Computed values

alpha-quartz SiO₂ (space group P3₂21), Fe interstitial defect (Feᵢ), μ_tot(q = +1) = 3 μB, μ_tot(q = 0) = 4 μB, q = +1 in a metastable atomic configuration
functional: r2SCAN
remark: the spin is unsure; one vibration describes it poorly; from an extrapolated curve; such values missed their lab check
Huang Rhys factor (charge 0, from the geometry of charge +1): 78

monoclinic HfO2 (space group P21/c), Ag on Hf's site, net spin 0 μB at charge +1 and 1 μB at charge 0
functional: HSE06
remark: one charge is never the lowest (negative U); one vibration describes it poorly; from an extrapolated curve; such values missed their lab check
Huang Rhys factor (charge +1, from the geometry of charge 0): 54